Simulation summary

Crystal  Space group  Case  Functional  Remark  Result
Ba2SrAs4 (barium strontium arsenide)  Fdd2  O dopant on an As site (OAs), Wyckoff position 16b at (0.09, 0.33, 1.0), most favourable chemical potential limit for the defect  r2SCAN+rVV10 with HSE06 band edges  further charges may be stable  energy of formation for net charge +1 with the electron chemical potential at the VBM 1.29 eV; energy of formation for net charge 0 with the electron chemical potential at the VBM 2.05 eV; energy of formation for net charge -1 with the electron chemical potential at the VBM 2.65 eV
ScTi3N4 (scandium titanium nitride)  Cmmm  (201) facet, terminated by ScTi3N4 over ScTi3N4  r2SCAN meta-GGA  -  workfunction 2.5 eV
K2PdCl4  P4/mmm  (100) surface, ending in half a plane of K over 2 Cl, from the bulk band edges  HSE06 hybrid DFT  -  CBM depth below vacuum 2.6 eV
RbSb2  C2/m  Sb vacancy, site 4i at 0.43 0 0.18  r2SCAN+rVV10 with HSE06 band edges  -  charge-state transition level (0/1-) referenced to the VBM 0.08 eV; charge-state transition level (0/1-) under the CBM 0.80 eV